Simulation summary

r²SCAN predicts that the (001) surface plane of La16ReO16Se3S8 [Cm] (remark: may be polar) has a surface energy of 0.7 J/m2.
an optimally tuned hybrid (PBE-based) predicts that TeS4O14 [P2_1/c] has a tuned share of exact exchange at short range of 36.8 % and a spread of the Wannier function that it's tuned on of 1.13 Å².
r2SCAN+rVV10 predicts that Cu2HgSiS4 [Pmn2_1] has a mean surface energy of the equilibrium shape of 0.492 J/m² and a formation energy of a 5 nm particle of -0.421 eV per atom.
HSE gives MgCd2O3 [Cmc2_1] an energy of formation of -1.6 eV/atom.
r2SCAN+rVV10 predicts that Cu2ZnSiTeSe3 [Cm] has a volume of 22 Å³/atom.
r2SCAN+rVV10 predicts that the (113) surface plane of La2HgSb4 [P-4m2] has a work function of 4.2 eV.
a search for hops corrected in HSE06 (with a learned potential, which alone relaxed some or all structures) gives thortveitite-type Cd2As2O7 (remark: here with no correction for the supercell's size) a migration barrier for interstitial Cu along the easiest path, by HSE06 of 0.444 eV.
r2SCAN+rVV10, with faces that a learned potential relaxed and DFT didn't gives Zn3In2Se6 [Cm] a formation energy of a 5 nm particle, from slabs that a learned potential relaxed and DFT didn't of -0.620 eV per atom.
r2SCAN+rVV10 predicts that Dy2AsSe [Pmmn] has a density of 8.37 g/cm³, an energy above competing phases of -4 meV/atom and a states at Fermi level of 0.26 per eV per atom.
r2SCAN+U gives Cs7Fe4F15 [P2_1/c] a net moment of 0.0 μB/atom.
r²SCAN gives a neutral V_N center in Hf4ON [P2_1/c] (N-rich) a defect formation energy of 3.7 eV.
r²SCAN gives the (210) surface plane of ThB12 [Fm-3m] a surface energy of 2.9 J/m2.
r²SCAN predicts that the (112) surface of NbZn2Al [P4/mmm] has a work function of 4.3 eV.
r2SCAN+rVV10 gives Bi4TeS5 [Cm] an energy of formation of -0.4 eV/atom.
r2SCAN+rVV10 gives AgPF6 [Fm-3m] a density of 3.18 g/cm³, an energy above competing phases of 60 meV/atom and a cohesive energy of 3.90 eV/atom.
r2SCAN, against HSE06's band edges predicts that a Sb_Sn center in La3SnO6 [R-3] has a defect's donor level, below the conduction-band bottom of 1.90 eV, a defect's acceptor level, above the valence-band top of 1.41 eV and a defect's deepest level, from the nearer band edge of 1.41 eV.